DFT results

Crystal; Space group; System; Method; ⁶⁹Ga quadrupole coupling constant [MHz]; net unpaired spin inside the atomic Voronoi polyhedron [electrons]
wurtzite gallium nitride; P63mc, No. 186; vacancy–indium defect pair (VGa–InGa), charge 0, spin 3/2, about Cs symmetry, nucleus: Ga with 4 N at 1.92 to 1.95 Å, 3.88 Å from the atom with the most spin, mean of 2 alike; r2SCAN on HSE06 geometries; 9.49; -0.006